{"formula": "trigonal Cd₂S₂SeSn", "sg": "#156", "case": "neutral antisite Se on the S sublattice (next to 6 Cd), 24-atom simulation cell, with respect to the elemental phases", "xc": "HSE06 hybrid DFT", "remark": "doubtful: it includes the strain energy of another functional's geometry", "formation enthalpy [eV]": 0.0}
{"formula": "tetragonal AgAs₂Ga₃Se₂", "sg": "#115", "case": "Hg at the Ag position, 1/4 substitution", "xc": "HSE06 hybrid DFT", "theoretical widest band gap in the vicinity of the Fermi level [eV]": 0.676, "theoretical highest occupied to lowest unoccupied eigenvalue gap [eV]": 0.000}